DFT results

Crystal & Space group & Theory & Bulk modulus K [GPa] \\
\hline
Ge3Te4 & R-3m & LDA & 42 \\
Sn$_{4}$Rh$_{3}$ & C2/m & PBEsol & 126 \\
InCu$_{2}$Pd$_{8}$ & C2/m & SevenNet-0 (machine-learned potential) & 147 \\
Al$_{3}$ZnLa$_{3}$Si$_{2}$ & P-62m & PBEsol & 76 \\
Ti4Au4AlIn3 & Imm2 & PBEsol & 132 \\
Al$_{2}$GaP$_{3}$ & Cc & PET-OMAD-S (machine-learned potential) & 81 \\
TiWCu & P4/nmm & EAM (force field) & 146 \\
SbP$_{3}$ & R3 & PBEsol & 39 \\
In2Ga2PSb3 & R-3m & PBEsol & 64 \\
ZrGe3O8 & P2 & r2SCAN & 234 \\
alpha-Cu$_{4}$Ti & - & PBEsol & 163 \\
Ag$_{3}$PO$_{3}$ & R3c & MACE-MPA-0 (machine-learned potential) & 72 \\
CuGaSeTe & I212121 & r2SCAN & 61 \\
PtLa$_{2}$N$_{2}$ & Fmmm & SevenNet-l3i5 (machine-learned potential) & 111 \\
Al$_{15}$AgNi$_{2}$Ti$_{3}$ & Cm & MACE-MPA-0 (machine-learned potential) & 95 \\
GaAl$_{3}$Mg$_{2}$S$_{4}$Se$_{4}$ & P1 & PBEsol & 38 \\